Computed values

(0001)-oriented TaV₂B₆ surface in P6/mmm, outermost layer 6 B, subsurface TaV₂ by r2SCAN meta-GGA => work function Φ 6.2 eV
(010)-oriented ordered Mg₀.₅Zn₀.₅S surface in Pmc2₁, outermost layer ZnS, subsurface MgS, from the bulk band edges by r2SCAN meta-GGA => electron affinity 3.6 eV